- a-Ga-Zn-O (cation ratio Ga:Zn = 2:1), Ga atom (bonded to 4 O at 1.80 to 1.99 Å), pristine structure from quench run 8: HSE06 on r²SCAN geometries (remark: such values missed their lab check; a learned potential made the glass) C_Q(⁷¹Ga) 24.7 MHz
- AbC BaC-stacked ZrSSe on PtSe$_{2}$, with ZrSSe ordered S-Zr-Se from the bottom, bottom-up stacking notation, uppercase anions, strained into a commensurate 1×1 cell: optB86b-vdW (remark: not checked against measurements; sensitive to the choice of valence shells) ΔE vs. AbC AcB stacking -15.65 meV per unit cell, van der Waals gap (distance between facing atomic planes) 2.994 Å
- the gas-phase dissociative electron attachment e⁻ + MnCp(CO)2(PF3) → MnCp(CO)2⁻ + PF3: ωB97M-V//ωB97X-D3(BJ) (remark: not checked against measurements; the double hybrid and the other functionals disagree) thermochemical reaction threshold ΔE(0 K) 0.63 eV
- the aqueous reaction HF + Ta(O)(OH)2(NHTa(O)(OH)2) → Ta(O)(OH)2(NH2) + Ta(O)F(OH)2, undissociated molecules at 1 mol/L in pure water, no explicit solvent: DLPNO-CCSD(T)/CBS//B3LYP-D4 plus ωB97M-V/SMD solvation (remark: checked against only a few measurements; the continuum hydrates HF too weakly) reaction free energy at 25 °C -72.9 kJ mol⁻¹
- MgO in Fm-3m, F on O's site, charge +1: PBEsol (partly with r²SCAN force constants) + T-matrix (remark: not checked against measurements; the defect's scattering is probably a little low; a charged defect's resonance can depend on the cell's size) lowest resonance frequency in phonon scattering from the phase shifts, including broad resonances 7.5 THz
- combined attack of H$_{3}$PO$_{4}$(aq) and H$_{3}$O⁺(aq) that cleaves the Si–N bond in silicon nitride modeled as the cluster SiF$_{3}$-N(SiH$_{3}$)$_{2}$, 3 extra explicit H2O, [preassociated etchant] = 1 M, associative mechanism: LC-ωPBE-D3(BJ)/SMD//B3LYP-D4 (remark: this method missed its lab check) ΔG$_{RC}$ relative to isolated reactants (T = 25 °C) 36.7 kJ mol⁻¹, first transition-state free energy referenced to the reactants at infinite separation (silicon–oxygen bond formation, 25 °C) 40.6 kJ mol⁻¹, Gibbs free energy of the first intermediate (adduct) relative to the separated reactants at 25 °C 23.5 kJ mol⁻¹, Gibbs free energy of the second transition state (H transfer) relative to the separated reactants at 25 °C 35.9 kJ mol⁻¹, Gibbs free energy of the second intermediate (adduct) relative to the separated reactants at 25 °C 16.9 kJ mol⁻¹, relative Gibbs energy of TS3 (Si-N scission, 25 °C, separated reactants = 0) 37.3 kJ mol⁻¹
- AlGa$_{3}$P$_{4}$ in P-43m, No. 215, point defect Pd$_\text{Ga}$, chemically ordered alloy: DD-RSH-CAM minimum Pd–P interatomic distance in charge state +1 2.31 Å, palladium displacement from the lattice site in the +1 charge state 0.27 Å, minimum Pd–P interatomic distance in charge state 0 2.37 Å, palladium displacement from the lattice site in the 0 charge state 0.01 Å, minimum Pd–P interatomic distance in charge state -1 2.35 Å, palladium displacement from the lattice site in the -1 charge state 0.17 Å
- wurtzite AlN in P63mc, Si on Al's site next to Zn on Al's site, charge +1, spin 1/2, about C1 symmetry, nucleus: N with 3 Al at 1.85 to 1.89 Å and 1 Zn at 1.95 Å, 3.28 Å from the atom with the most spin: HSE06 isotropic hyperfine parameter A$_{iso}$ of ¹⁴N 2.94 MHz, axial part b of the ¹⁴N hyperfine interaction (A∥ = a$_{iso}$ + 2b) 3.76 MHz, ¹⁴N quadrupole coupling constant e²qQ/h 1.15 MHz, EFG asymmetry (V$_{xx}$ − V$_{yy}$)/V$_{zz}$ 0.39, net unpaired spin inside the atomic Voronoi polyhedron 0.070 electrons, s-projected spin magnetization within the atom's PAW sphere 0.002 electrons
- a-In-Ga-O (cation ratio In:Ga = 1:1), O atom (bonded to 2 In and 1 Ga; 3.32 Å from the defect) at an O vacancy with one H 3.7 Å away (charge -1; as H on metal; the missing O was bonded to 1 In and 2 Ga; the metals nearest to the vacant site are In at 1.5 Å, In at 2.0 Å, In at 2.4 Å, In at 3.3 Å and Ga at 3.3 Å): HSE06 on r²SCAN geometries (remark: such values missed their lab check; a learned potential made the glass; it may ionize in a larger cell; metals trap two of the electrons, and in HSE06 such forms are almost never as stable as charge +1) C_Q (e²qQ/h) of ¹⁷O 5.92 MHz
- SiMe2(NMe2)2 adsorbed on fluorinated anatase TiO2(101), with 5.2 terminal F and 5.2 bridging F per nm², molecular adsorption, coverage 0.86 nm⁻²: r²SCAN+rVV10 (remark: the gap nearly closes, so it's sensitive to the cell and method) smallest interatomic distance between non-bonded adsorbate H and surface F atoms 2.35 Å, maximum change in Si–N bond length upon adsorption 0.035 Å, maximum change in Si–C bond length upon adsorption -0.021 Å
- surface-fluorinated bixbyite In$_{2}$O$_{3}$(111) (F coverage: 3.4 atoms/nm²), ligand transfer F* + Al(C2H5)3 → C2H5* + AlF(C2H5)2, which hands C2H5 to a top In atom (originally bonded to 3 O and 3 F), 1.78 nm² surface cell: r²SCAN+rVV10 (remark: the reagent may bind far more strongly at the surface's O) ΔZPE of activation from the adsorbed state -0.02 eV, zero-point correction to the adsorption energy before reaction 0.01 eV
- ScF3(100) at its sixfold site, ligand transfer F* + Al(CH3)3 → CH3* + AlF(CH3)2, which hands CH3 to a top Sc atom (originally bonded to 6 F), 1.62 nm² cell: RPBE//r²SCAN+rVV10 (remark: not checked against measurements) initial-state adsorption energy E$_{ads}$ (negative values indicate binding) -0.41 eV, energy of the separated products relative to the separated reactants 0.56 eV, reaction energy before product desorption, relative to the separated reactants -0.54 eV, desorption energy of the volatile product 1.10 eV